Calculated properties

r²SCAN+U+rVV10 gives C3H9Cl3MnN2O2 [#29] a dE_g/dP of 23.0 meV/GPa, a calculated bandgap volume deformation potential αV of -0.45 eV, a calculated direct band gap deformation potential ∂Eg,dir/∂ln V of -0.44 eV, a d(log moment)/d(log volume) of 0.01 and a modulus of hydrostatic compression of 19.8 GPa.
r²SCAN+U gives CsTiP2O7 [P21/c] an electron effective mass at 4° from c* of 5.5 m₀, an electron effective mass me* along the b direction of 11 m₀ and an effective mass mn* for electrons 4° away from the a axis of 22 m₀.
r2SCAN predicts that PdCuAu14 [#123] has a lightness in the CIE L*a*b* color space of 81, a CIELAB a* (+ red, − green) of 5, a b* of 9 and a colour coordinate C* (CIELAB) of 11.
r2SCAN gives CaRh6SiAs3 [#187] an average interband contribution to Im(ε) in the 800–2500 nm range of 29.
r²SCAN+rVV10 predicts that C6H4CuN4O2 [#19] has an average atomic basin volume of copper from Bader analysis of 10.1 Å3, an average atomic basin volume of carbon from Bader analysis of 9.5 Å3, an average atomic basin volume of oxygen from Bader analysis of 14.9 Å3, an average atomic basin volume of nitrogen from Bader analysis of 13.5 Å3 and an average atomic basin volume of hydrogen from Bader analysis of 6.2 Å3.
r2SCAN gives In6ReO12 [R-3] a me* in the ab plane of 3.6 m₀ and an electron mass parallel to the c-axis of 4.8 m₀.
r2SCAN gives Sc4GeN2S [#187] a reflectivity for light of wavelength 450 nm of 40 %, a reflectivity for light of wavelength 550 nm of 44 %, a reflectivity for light of wavelength 633 nm of 48 % and a reflectivity for light of wavelength 650 nm of 49 %.
r2SCAN gives ZrNi4Ir [#216] an unscreened Drude plasma frequency ħω_p of 3.00 eV, an energy of the lowest-lying plasmon of 15.78 eV, a −ε1/ε2 at 633 nm of 0.05, a solar absorptance at zero transmittance of 36 %, a daylight transmission at 10 nm thickness of 17 % and an average interband contribution to Im(ε) in the 800–2500 nm range of 68.
r2SCAN predicts that TiNiPdSn [#216] has an E_f of -0.47 eV atom⁻¹.
r2SCAN gives PtAg3Au4 [#139] a reflectivity for light of wavelength 450 nm of 51 %, a reflectivity for light of wavelength 550 nm of 60 %, a reflectivity for light of wavelength 633 nm of 67 % and a reflectivity for light of wavelength 650 nm of 68 %.
r2SCAN gives Pd9Bi2Sb [#123] an average atomic basin volume of palladium from Bader analysis of 16.4 Å3, an average atomic basin volume of bismuth from Bader analysis of 19.0 Å3 and an average atomic basin volume of antimony from Bader analysis of 17.3 Å3.
r2SCAN predicts that SrMg5Ir2 [#71] has an iridium 5d occupation number per atom of 8.9 and a mean energy of the filled iridium 5d states measured from the Fermi level of -2.09 eV.
r2SCAN predicts that GdAl22O34 [#2] has an incompressibility of 166 GPa.
r²SCAN+rVV10 predicts that Ba2Ga3Bi2 [#12] (remark: metallic, and in good metals electrons carry most of the heat) has a Pugh's ratio B/G of 2.02, a longitudinal sound velocity vL of 2.87 km s⁻¹, a shear-wave speed cs of 1.57 km s⁻¹, an average elastic wave velocity vm of 1.75 km s⁻¹, a Debye temperature of 165 K and a theoretical minimum κL of 0.34 W/(m K).
r2SCAN predicts that Pd5Zn2Sb [#42] has an electronic density of states N(EF) with SO coupling of 0.35 per eV per atom.
r2SCAN gives TiV4Cr [#123] a lightness in the CIE L*a*b* color space of 78, a CIELAB a* (+ red, − green) of 0.00, a b* of -1 and a colour coordinate C* (CIELAB) of 1.
r²SCAN+U gives Ca3Ti2Si3O12 [Ia-3d] an average electron effective mass of 15.00 m₀.
r2SCAN gives Ca2Rh5InB2 [P4/mbm] an E_f of -0.65 eV atom⁻¹.
r²SCAN+rVV10 gives Si2Te3 [P-31m] an average Bader charge of Si of 0.60 e and an average Bader charge of Te of -0.40 e.
r2SCAN predicts that Hf5CrRu4 [#51] has an average atomic basin volume of hafnium from Bader analysis of 13.4 Å3, an average atomic basin volume of chromium from Bader analysis of 17.7 Å3 and an average atomic basin volume of ruthenium from Bader analysis of 21.1 Å3.
r²SCAN+rVV10 gives Y6C2Bi3 [#139] a reflectivity for light of wavelength 450 nm of 39 %, a reflectivity for light of wavelength 550 nm of 40 %, a reflectivity for light of wavelength 633 nm of 37 % and a reflectivity for light of wavelength 650 nm of 37 %.
r2SCAN predicts that Pt2Sb [#36] has an absorptive part of the interband relative permittivity at 0.5 eV of 66, an absorptive part of the interband relative permittivity at 0.75 eV of 54, an absorptive part of the interband relative permittivity at 1 eV of 42, an absorptive part of the interband relative permittivity at 1.25 eV of 41, an absorptive part of the interband relative permittivity at 1.5 eV of 41 and an absorptive part of the interband relative permittivity at 2 eV of 34.
r2SCAN gives AuGa [#140] an average interband contribution to Im(ε) in the 800–2500 nm range of 24.
r²SCAN+U gives Sr2TmWO6 [#12] a size of the spin moment μS per tungsten atom with spin-orbit interaction, neglecting 4f moments of 0.41 μ_B.